We ran r2SCAN meta-GGA on In₄W₂CON₆ in P3₁ and found that its total magnetic moment per atom is 0.00 μ_B/atom.

When LaCO in C2/m is calculated with r2SCAN+rVV10, the total magnetic moment per atom is 0.00 μ_B/atom.

We ran r2SCAN+rVV10 on PrZrCl₇ in P1̄ and found that its mean atomic volume is 27.5 A^3/atom.

We ran PBEsol+DMFT at 600 K with a fixed double counting, paramagnetic on CoNiCu₃ in R3̄m (double counting: fixed, bands: pbesol, kelvin: 600) and found that its gap in the paramagnetic DMFT spectral function is 0.0 eV, its m*/m_band (DMFT) is 2.10, its Sommerfeld parameter γ per f.u. in dynamical mean-field theory (DMFT) is 34.8 mJ/(mol K²), its largest long-lived local moment along one axis in paramagnetic DMFT is 0.90 μB and its largest instantaneous local magnetic moment along one axis from DMFT is 1.65 μB.

When CoNiPd2 in Fm-3m is calculated with r2SCAN meta-GGA, the shear modulus is 39 GPa and the modulus of elasticity is 109 GPa.

When Ni3Pd2Cu3 in R-3m is calculated with r2SCAN meta-GGA, the total magnetic moment per atom is 0.28 μ_B/atom.

When Ag2HfSiO5 in P21/c is calculated with r2SCAN meta-GGA, the total magnetic moment per atom is 0.00 μ_B/atom.

We ran r2SCAN+rVV10 on MgSbTe in P3̄m1 and found that its density is 4.45 g/cm^3, its formation energy ΔEcp relative to the most competing phases is 132 meV/atom, its cohesive energy Ec is 2.93 eV per atom and its Fermi-level density of states is 0.00 per eV per atom.

We ran r2SCAN+U on FeMo₃O₆ in Pc and found that its total magnetic moment per atom is 0.20 μ_B/atom.

When AuGaZrO₄ in C2/c is calculated with r2SCAN meta-GGA, the mean atomic volume is 12.9 A^3/atom.

We ran r2SCAN meta-GGA on RuSiO₄ in Pmma and found that its E_f is -1.91 eV per atom.

We ran r2SCAN meta-GGA on the RbK₂LiGe₃Si(101) surface in Pmn2₁ and found that its specific surface energy is 0.25 J/m².

We ran r2SCAN meta-GGA on Ba₂Sr₃Ga₃Pa₃TiO₁₈ in P3 and found that its E_f is -3.13 eV per atom.

We ran r2SCAN meta-GGA on LaNi₂Pt₃ in P6/mmm and found that its density is 13.84 g/cm^3, its formation energy ΔEcp relative to the most competing phases is -15 meV/atom, its cohesive energy Ec is 5.76 eV per atom and its Fermi-level density of states is 0.76 per eV per atom.

When Sr3PtN2S2 in P21/c is calculated with r2SCAN meta-GGA, the E_f is -1.47 eV per atom.

When AcCoO₃ in C2/c is calculated with r2SCAN+U, the maximum altermagnetic splitting ΔE_max is 0.42 eV, the avg. altermagnetic splitting ΔE_avg is 0.101 eV and the energy gain of the most stable altermagnetic configuration over the lowest non-altermagnetic one is 0.0 meV per magnetic atom.

When Na₂SnIrO₆ in P2₁/c is calculated with HSE06 hybrid DFT, the computed bandgap energy is 1.47 eV.

When Ni₁₂OsTa₇Te₁₂ in P2/m is calculated with r2SCAN+rVV10, the formation energy ΔEcp relative to the most competing phases is 44 meV/atom, the cohesive energy Ec is 5.23 eV per atom and the Fermi-level density of states is 0.51 per eV per atom.

When Mn3CAs in P-4m2 is calculated with r2SCAN meta-GGA, the density is 6.19 g/cm^3, the formation energy ΔEcp relative to the most competing phases is 122 meV/atom, the cohesive energy Ec is 4.16 eV per atom and the Fermi-level density of states is 0.49 per eV per atom.

When NbSn₂Bi in C2/m is calculated with r2SCAN+rVV10, the E_f is -0.05 eV per atom.

When Th14SbAs6O7N7 in P3 is calculated with r2SCAN+rVV10, the shear modulus is 74 GPa and the modulus of elasticity is 187 GPa.

When Pd₃AgGe in P4/nmm is calculated with the learned potential PET-MAD, at its own relaxed structure and not DFT's, the equilibrium volume predicted by a machine-learned interatomic potential is 16.21 A^3/atom, the ML-potential energy of formation for structures optimised with the same potential is -0.342 eV per atom and the energy relative to competing phases from a machine-learning potential at its own optimized geometries is 22 meV/atom.

We ran r2SCAN meta-GGA on MoMn2C2 in Cmcm and found that its total magnetic moment per atom is 0.00 μ_B/atom.

When Sc₄MoN₄ in I4/m is calculated with r2SCAN meta-GGA, the total magnetic moment per atom is 0.00 μ_B/atom.